DFT results

| compound | space group | case | theory | result |
|---|---|---|---|---|
| La3BiThSbHO3 | Pmm2 | - | r²SCAN | magnetization M 0.00 μ_B/atom |
| Be3PdTe4 (beryllium palladium telluride) | P-4m2 | temperature: 300 | Boltzmann equation in PET-MAD, on a structure that the potential relaxed and DFT didn't | mean phonon thermal conductivity κph at 300 K from the Peierls-Boltzmann equation with a learned interatomic potential 16.67 W m-1 K-1; highest principal lattice thermal conductivity at 300 K from the Peierls–Boltzmann equation with a machine-learned force field 22.15 W m-1 K-1; lattice thermal conductivity along the least conductive direction at 300 K (BTE, machine-learned potential) 5.71 W m-1 K-1; ratio of κL along the most conductive direction to that along the least conductive at 300 K (Boltzmann transport, ML interatomic potential) 3.88; orientation-averaged phonon thermal conductivity at 300 K excluding phonon-isotope scattering (BTE with MLIP force constants) 19.44 W m-1 K-1; average fractional linewidth Γ/ω at T = 300 K from the phonon BTE with an ML potential 0.47 % |